LAK on r2SCAN geometries gives an H atom (neighbours In at 1.71 Å (which has 3 O); nearest O at 2.88 and 3.12 Å) at an O vacancy holding two H (charge +2; as one H on metal and a hydroxyl; the missing O was bonded to 2 In and 1 Zn; nearest metals In at 2.0 Å, Zn at 2.5 Å, Zn at 2.8 Å, Zn at 3.7 Å and Ga at 4.0 Å) in amorphous InGaZnO4 of low density (4.75 g/cm³) (remark: such values missed their lab check, which had only other elements; a learned potential made the glass; includes a lasting rearrangement of the glass) a NQCC C_Q for ²H of 0.065 MHz and a quadrupole asymmetry parameter η of 0.01. HSE06 on r2SCAN geometries gives an H atom (neighbours In at 1.75 Å (which has 5 O), In at 2.26 Å (5 O); nearest O at 2.33 and 2.45 Å) at interstitial H (charge -1; as H on metal; nearest metals In at 1.8 Å, In at 2.3 Å, In at 2.5 Å, In at 2.5 Å and In at 3.2 Å) in amorphous In2O3 (remark: such values missed their lab check, which had only other elements; a learned potential made the glass; usually not the lowest form at this charge) a NQCC C_Q for ²H of 0.062 MHz and a quadrupole asymmetry parameter η of 0.02. HSE06 on r2SCAN geometries predicts that an H atom (neighbours Ga at 1.61 Å (which has 3 O), In at 2.04 Å (5 O); nearest O at 2.56 and 2.68 Å; H at 2.19 Å) at an O vacancy holding two H (charge 0; as two H on metals; the missing O was bonded to 1 In, 1 Ga and 2 Zn; nearest metals Ga at 1.9 Å, Zn at 2.1 Å, Zn at 2.1 Å, In at 2.4 Å and Zn at 3.3 Å) in a-In–Ga–Zn–O with cation ratio In:Ga:Zn = 2:1:3 (remark: such values missed their lab check, which had only other elements; a learned potential made the glass) has a NQCC C_Q for ²H of 0.091 MHz and a quadrupole asymmetry parameter η of 0.03. LAK on r2SCAN geometries predicts that an H atom (neighbours Ga at 1.62 Å (which has 2 O), In at 2.08 Å (5 O), Zn at 2.25 Å (3 O); nearest O at 2.65 and 2.69 Å) at an O vacancy holding two H (charge 0; as two H on metals; the missing O was bonded to 2 In, 1 Ga and 1 Zn; nearest metals In at 1.8 Å, Ga at 2.1 Å, Zn at 2.4 Å, In at 2.4 Å and In at 3.4 Å) in a-In–Ga–Zn–O with cation ratio In:Ga:Zn = 2:3:1 (remark: such values missed their lab check, which had only other elements; a learned potential made the glass) has a NQCC C_Q for ²H of 0.072 MHz and a quadrupole asymmetry parameter η of 0.29.